r2SCAN predicts that a (001) slab of TiSi2-type Ge$_{2}$Ti (8.8 Å thin film) has an electronic DOS in a window of about ±0.2 eV centered on the Fermi energy of 0.868 states/eV per atom.
PBE predicts that a slab cut parallel to the (110) plane of Al (thickness ~7 Å, In replacing the outermost Al atoms) has an electronic DOS in a window of about ±0.2 eV centered on the Fermi energy of 0.503 states/eV per atom.
PBE gives a (010) slab of CuSc [Cmcm] (9.9 Å thin film) an electronic DOS in a window of about ±0.2 eV centered on the Fermi energy of 0.908 states/eV per atom.
PBE+D4 gives the (110) surface of CuSe [F-43m] (3.8 Å film) an electronic DOS in a window of about ±0.2 eV centered on the Fermi energy of 1.165 states/eV per atom.
PBE gives Ge$_{3}$SiSn$_{2}$ [Imm2] (remark: doubtful) an electronic DOS in a window of about ±0.2 eV centered on the Fermi energy of 0.048 states/eV per atom.
PBEsol predicts that a (001) slab of Ag [Fm$\bar{3}$m] (8.1 Å thin film) has an electronic DOS in a window of about ±0.2 eV centered on the Fermi energy of 0.288 states/eV per atom.
PBE gives a (100) slab of D0a Ni$_{3}$Ta (6.4 Å thin film) an electronic DOS in a window of about ±0.2 eV centered on the Fermi energy of 0.476 states/eV per atom.
PBEsol+U gives a (11$\bar{2}$0) slab of CNbOV [R3m] (9.1 Å thin film) an electronic DOS in a window of about ±0.2 eV centered on the Fermi energy of 0.566 states/eV per atom.
PBE gives a slab cut parallel to the (110) plane of Li$_{3}$Mg$_{2}$ (thickness ~9 Å, Sc replacing the outermost Li atoms) an electronic DOS in a window of about ±0.2 eV centered on the Fermi energy of 1.016 states/eV per atom.
LDA predicts that a sheet of ReSSe [P-3m1] (2 layers) has an electronic DOS in a window of about ±0.2 eV centered on the Fermi energy of 0.609 states/eV per atom.
LDA predicts that a (11$\bar{2}$0) slab of PTa [P$\bar{6}$m2] (8.3 Å thin film) (remark: doubtful) has an electronic DOS in a window of about ±0.2 eV centered on the Fermi energy of 0.533 states/eV per atom.
PBEsol gives a (10$\bar{1}$0) slab of CHf$_{3}$N$_{2}$ [P$\bar{3}$m1] (11.2 Å thin film) an electronic DOS in a window of about ±0.2 eV centered on the Fermi energy of 0.235 states/eV per atom.